{"compound": "stoiberite (Cu5V2O10)", "method": "r2SCAN+U", "highest vibration at Γ, without the longitudinal shift [cm⁻¹]": 983, "share of the strongest infrared line in the strength of all [%]": 12, "strength of the strongest infrared line [km/mol per formula unit]": 1593, "strength per volume of all the infrared lines [km/mol per Å³]": 66.08}
{"compound": "In3Se4", "space_group": "R-3m", "method": "r2SCAN+rVV10", "shear modulus [GPa]": 20, "Young's modulus [GPa]": 51}
{"compound": "Ga3O3(AsO4)", "space_group": "R3m, rhombohedral", "method": "r2SCAN", "lattice thermal conductivity in its best direction at 300 K by the Boltzmann equation in r2SCAN [W/(m K)]": 5.16}
{"compound": "Ti4CN3", "space_group": "R-3m, rhombohedral", "method": "r2SCAN+rVV10", "ratio of the second-greatest to the greatest of the three principal plasma energies": 1, "share of sunlight that a flat surface absorbs [%]": 36, "transmittance of daylight through a film 10 nm thick [%]": 61, "plasmonic quality −ε1/ε2 at 633 nm": 0.70, "reflectance at 633 nm [%]": 48, "contrast of the reflectance between polarisations at 633 nm [points]": 4}
{"compound": "GeSbSe", "space_group": "C2/m", "method": "rev-vdW-DF2", "density [g/cm³]": 5.34, "energy above competing phases [meV/atom]": 110, "states at Fermi level [per eV per atom]": 0.05}
{"compound": "MgMnB2O5", "space_group": "P-1, triclinic", "method": "r2SCAN+U", "bulk modulus [GPa]": 124}
{"compound": "Ag2MgSiSe4", "space_group": "I-42m, tetragonal", "method": "AMSET without the carriers' screening of phonons (r2SCAN's bands fitted to HSE06's, with spin-orbit coupling)", "mobility of electrons at 600 K by AMSET [cm²/(V s)]": 107, "peak power factor with electrons at 600 K by AMSET [μW/(cm K²)]": 4.5, "Seebeck coefficient with 10¹⁹ electrons per cm³ at 600 K by AMSET [μV/K]": -184, "peak figure of merit with electrons at 600 K for an assumed lattice": 0.23, "mobility of electrons at 600 K by AMSET along the second-best axis [cm²/(V s)]": 108, "rate at which polar phonons scatter electrons in the pure crystal at 600 K [per ps]": 77.4}
{"compound": "Ti3MoNi", "space_group": "Cmcm", "method": "r2SCAN", "shear modulus [GPa]": 72, "Young's modulus [GPa]": 187}
{"compound": "HfTe4", "space_group": "P21/m, monoclinic", "method": "HSE06", "net magnetic moment [μB/atom]": 0.00}
{"compound": "ordered Mg0.25Hg0.75S", "space_group": "P-43m, cubic", "method": "r2SCAN+rVV10", "density [g/cm³]": 6.32, "energy above competing phases [meV/atom]": 54, "cohesive energy [eV/atom]": 2.60}
{"compound": "Ru3Rh(20-21) surface", "space_group": "P63/mmc, hexagonal", "method": "r2SCAN", "work function [eV]": 4.96}
{"compound": "CaMgF4", "space_group": "Cmc21, orthorhombic", "method": "r2SCAN+rVV10", "remark": "without LO-TO splitting", "highest zone-center phonon frequency [cm-1]": 609}
{"compound": "Ti4TaC4", "space_group": "I4/m, tetragonal", "method": "r2SCAN+rVV10, from the optical spectrum", "plasma energy of the free electrons [eV]": 3.74}
{"compound": "Fe8Al", "space_group": "I4/mmm, tetragonal", "method": "r2SCAN", "formation energy [eV/atom]": -0.07}
{"compound": "CuInAl4S8", "space_group": "R3m", "method": "DD-RSH-CAM with spin-orbit coupling", "calculated band gap [eV]": 2.52}
{"compound": "La2C2Te", "space_group": "C2/c, monoclinic", "method": "HSE06", "density [g/cm³]": 6.01, "energy above competing phases [meV/atom]": 14}
{"compound": "orthorhombic perovskite calcium zirconium oxide", "method": "Boltzmann equation in r2SCAN", "share of the lattice thermal conductivity that is tunnelling between modes at 300 K by the Boltzmann equation in r2SCAN [%]": 15.00, "ratio of the best direction's lattice thermal conductivity to the worst's at 300 K by the Boltzmann equation in r2SCAN": 1.17, "lattice thermal conductivity in its worst direction at 300 K by the Boltzmann equation in r2SCAN [W/(m K)]": 3.96, "mean width of the phonons, as a share of their frequency, at 300 K by the Boltzmann equation in r2SCAN [%]": 2.80, "mean lattice thermal conductivity at 300 K by the Boltzmann equation in r2SCAN [W/(m K)]": 4.34, "expt.": "thermal conductivity 4.6 W/(m K) (commercial dielectric ceramic grade)"}
{"compound": "WMoB", "space_group": "Fmmm", "system": "(131) surface", "method": "PBEsol", "surface energy [J/m2]": 3.44}
{"compound": "Ag4SbSe5", "space_group": "I4/m, tetragonal", "method": "r2SCAN", "root-mean-square Fermi velocity [10⁵ m/s]": 4.88, "plasma frequency along a [eV]": 3.07, "plasma frequency along b [eV]": 3.07, "plasma frequency along c [eV]": 4.72}
{"compound": "lead nickel vanadate (PbNi2V2O8)", "space_group": "I41cd, tetragonal", "method": "r2SCAN+U", "net magnetic moment [μB/atom]": 0.00}
{"compound": "Ga4SnSb2Te", "space_group": "I-42m, tetragonal", "method": "HSE06+D3", "volume [Å³/atom]": 28.1}
{"compound": "chalcopyrite MgSnAs2", "method": "Boltzmann equation in r2SCAN+rVV10", "share of the lattice thermal conductivity that is tunnelling between modes at 300 K by the Boltzmann equation in r2SCAN [%]": 1.00, "ratio of the best direction's lattice thermal conductivity to the worst's at 300 K by the Boltzmann equation in r2SCAN": 1.04, "lattice thermal conductivity in its worst direction at 300 K by the Boltzmann equation in r2SCAN [W/(m K)]": 12.90, "mean width of the phonons, as a share of their frequency, at 300 K by the Boltzmann equation in r2SCAN [%]": 0.80, "mean lattice thermal conductivity in r2SCAN with dispersion forces at 300 K [W/(m K)]": 13.1}
{"compound": "Lu5Co2B6", "space_group": "R-3m, rhombohedral", "method": "r2SCAN", "density [g/cm³]": 9.60, "energy above competing phases [meV/atom]": 42, "cohesive energy [eV/atom]": 5.80, "states at Fermi level [per eV per atom]": 0.43}
{"compound": "Cs3Ag7", "space_group": "Cmmm, orthorhombic", "method": "r2SCAN", "density [g/cm³]": 6.32, "energy above competing phases [meV/atom]": 47, "cohesive energy [eV/atom]": 2.17, "states at Fermi level [per eV per atom]": 0.30}
{"compound": "ZrTi2N2(01-13) surface", "space_group": "P-3m1, trigonal", "method": "r2SCAN", "work function [eV]": 3.09}
{"compound": "HfTiZnN(10-10) surface", "space_group": "P63mc, hexagonal", "method": "r2SCAN", "surface energy [J/m2]": 1.64}
{"compound": "HoPt", "space_group": "Cmcm, orthorhombic", "method": "r2SCAN", "phonon-limited resistivity at 300 K along the best direction in r2SCAN [μΩ cm]": 10.37, "ratio of the highest to the lowest resistivity by direction in r2SCAN": 2.32, "phonon-limited resistivity at 77 K by Ziman's formula in r2SCAN [μΩ cm]": 3.04, "rise of the phonon-limited resistivity with temperature at 300 K in r2SCAN [% per K]": 0.343, "Drude lifetime of the electrons at 300 K in r2SCAN [fs]": 12.5, "plasma energy in r2SCAN [eV]": 5.24}
{"compound": "La4Sn2Sb", "space_group": "I-42d, tetragonal", "method": "r2SCAN", "bulk modulus [GPa]": 51}
{"compound": "sulvanite Cu3VS4", "method": "TASK", "calculated excess of the least direct gap over the band gap in TASK [eV]": 0.29}
{"compound": "Bi2GeO5", "space_group": "Cmc21, orthorhombic", "system": "wavelength: 193, thickness: 2000, diameter: 50, bias: 3, gap: HSE06, bands: semilocal, hole mobility: 15", "method": "HSE06, with r2SCAN's spin-orbit correction", "remark": "with an input set by hand", "calculated band gap in the photodiode [eV]": 3.50}
{"compound": "CaNi2Si(0001) surface", "space_group": "P63/mmc, hexagonal", "system": "no spin", "method": "r2SCAN", "work function [eV]": 2.27}
{"compound": "Pd3Ag", "space_group": "Cmmm, orthorhombic", "method": "r2SCAN, from the Fermi surface", "mean plasma frequency [eV]": 6.17}